Calculated properties

compound  symmetry  theory  remark  E_f [eV/atom]
Y3Fe2Hg  P4/mmm  LDA  not the ground state; doubtful: it includes the strain energy of another functional's geometry  -0.1
ordered Ta1.5Nb1.5C2  Amm2  PBEsol  -  -0.2
BiRhF6  R-3  WC  -  -1.9
CrPt4  I4/m  SevenNet-l3i5 (machine-learned potential)  not the ground state  -0.2
Au2ZnSiTe4  I-42m  PBEsol  -  -0.1
Mg2Zn4SeTe5  P3m1  r2SCAN  -  -0.7
CsBiN  C2/m  HSE06  doubtful: it relaxed to a cell whose proportions differ from the given one's by over 8%  -0.2
Sc2CuRh3Si4  C222  PBEsol  -  -0.9
In3AsSb2  P63mc  PET-OMat-S (machine-learned potential)  -  -0.1
Mo2Ni4Al3Ga3  I4/mmm  LDA  doubtful: it includes the strain energy of another functional's geometry  -0.4
Nb4V2CuAu3  Amm2  PET-OMAD-S (machine-learned potential)  -  -0.1
AgCu2Al  P4/mmm  LDA  doubtful: it relaxed to a cell whose proportions differ from the given one's by over 8%  -0.1
ordered Mg0.5Cd0.5S  Pmmn  LDA  -  -1.1
GaSeI  C2/m  r2SCAN+D3(BJ)  -  -0.7
LiZn2GaAl  I-4m2  PBEsol  -  0.0
Ca2SnP2  Cmc21  mBEEF  -  -0.9